Calculated properties

Compound; Space group; System; Theory; Remark; Result; measured
Al3NPAs; No. 156; (11-20) facet, 7.3 Å thick film; r2SCAN; -; surface energy 0.42 J/m²; -
RbAlHf2SO5; Pmmm; -; PBE; -; "density 5.844 g/cm³; mean distance to the nearest neighbour 2.110 Å; lattice constant a 4.665 Å; lattice constant b 5.900 Å; lattice constant c 6.003 Å; mean distance from O to its nearest neighbour 1.945 Å"; -
KAg2AsO4; I-42m; (100) surface, 8.8 Å film; SevenNet-0 (machine-learned potential); -; surface energy 0.26 J/m²; -
iron(III) sulfide; No. 167; (0001) facet, 6.9 Å thick film; r2SCAN+rVV10; doubtful; work function 5.08 eV; -
ThRhSi3; I4mm; -; r2SCAN; -; "lattice constant a 4.263 Å; lattice constant c 9.662 Å"; -
wurtzite ZnTe; P63mc; (10-10) surface, 14.8 Å film; PBE; doubtful: it includes the strain energy of another functional's geometry; surface energy 0.21 J/m²; ZnTe (F-43m): surface energy 0.56 J/m² ((110) face, fracture energy, fracture experiments)
MoSSe; P63mc; sheet, 2 layers; r2SCAN; doubtful; ionization potential 4.64 eV; -
Zr2TiNb3; P-6m2; -; r2SCAN; -; "density 7.259 g/cm³; mean distance to the nearest neighbour 2.794 Å; lattice constant a 4.893 Å; lattice constant c 5.615 Å; mean distance from Ti to its 11 nearest neighbours 2.997 Å; mean distance from Nb to its 11 nearest neighbours 3.062 Å"; -
WMoN; P2/m; (110) surface, 7.4 Å film; PBE; -; density of states within about 0.2 eV of the Fermi level 0.653 states/eV per atom; -
MgCdZnO3; No. 156; (11-20) facet, 6.3 Å thick film; r2SCAN; doubtful: it includes the strain energy of another functional's geometry; surface energy 1.49 J/m²; -
Ge5Si2; No. 2; neutral Si vacancy (V(Si)) (next to 3 Ge and 1 Si), supercell size: 28 atoms, chemical potential limit: Ge-rich; LDA; doubtful: it includes the strain energy of another functional's geometry; formation energy 2.81 eV; -
HfSnO4; No. 65; (010) facet, 13.8 Å thick film; PBEsol; doubtful: it includes the strain energy of another functional's geometry; surface energy 1.24 J/m²; -
Ta2VCN2; No. 38; (010) facet, 17.8 Å thick film; MACE-MPA-0 (machine-learned potential); -; surface energy 2.69 J/m²; -
carbon; -; substitutional Ge impurity (Ge(C)) in a sheet, substitution level 1/32; RPBE; -; electron affinity 3.95 eV; -
Cu3In2AlO6; No. 12; (100) facet, 21.1 Å thick film; revPBE+D3(BJ); -; electron affinity 5.39 eV; -
Sc2CuS3Se; No. 187; substitutional Sb impurity at the Se site (Sb(Se)), substitution level 1/4; PBE+D3(BJ); -; substitution energy 2.70 eV; -
CoPtSi4; R-3m; -; PBE; -; formation energy -0.46 eV per atom; -
ordered Hf0.5Ti0.5Si2; No. 38; (010) facet, 7.2 Å thick film; PBE; -; surface energy 1.91 J/m²; -
magnesium sulfide; No. 186; -; HSE06@PBE; -; calculated band gap 4.64 eV; -
HfSn2SiO8; No. 2; -; PBEsol; doubtful: it includes the strain energy of another functional's geometry; energy of mixing from Sn3SiO8 and Hf3SiO8 in the R-3 structure -3.021 meV/atom; -
CsCuCl2Br; No. 63; -; r2SCAN; doubtful: it includes the strain energy of another functional's geometry; formation energy -1.31 eV per atom; -
Hf2ZrC3; No. 164; (10-10) facet, 8.5 Å thick film; MACE-MPA-0 (machine-learned potential); -; surface energy 3.60 J/m²; -
tetragonal hafnium oxide; -; (100) facet, 19.5 Å thick film; PBE; -; ionization potential 5.68 eV; -
ThRu2B2; No. 70; substitutional Fe impurity at the Ru site (Fe(Ru)), 25% Fe substitution; PBEsol; -; density of states within about 0.4 eV of the Fermi level 0.408 states/eV per atom; -
MoAl5; No. 2; -; r2SCAN+D3(BJ)-ATM; -; density of states within about 0.4 eV of the Fermi level 0.231 states/eV per atom; -
CaCH2O3Cl; No. 12; neutral C vacancy (V(C)), 32-site supercell, all Δμ = 0 relative to the elemental phases; PBEsol; -; formation energy 3.16 eV; -
LaPt2GeSi; No. 25; (010) facet, 6.5 Å thick film; PBE; doubtful: it includes the strain energy of another functional's geometry; surface energy 1.16 J/m²; -
ordered InBr0.5Cl0.5; -; free-standing 2D crystal; HSE06@PBE; doubtful; ionization potential 5.23 eV; -
ordered InSe0.75S0.25; No. 6; -; HSE06@PBE; -; calculated smallest direct gap 1.147 eV; -
thorium hexaboride; No. 221; neutral interstitial H atom (H(i)), periodic cell with 28 atoms; AM05; -; density of states within about 0.4 eV of the Fermi level 0.222 states/eV per atom; -
Pb2SnSe3; P-3m1; (11-20) surface, 4.3 Å film; PBEsol; -; ionization potential 4.63 eV; -
Y3BiO4SeS; No. 38; -; PBEsol; -; "density 6.371 g/cm³; mean distance to the nearest neighbour 2.403 Å; lattice constant a 5.351 Å; lattice constant b 5.345 Å; lattice constant c 11.86 Å; mean distance from Se to its 20 nearest neighbours 3.451 Å"; -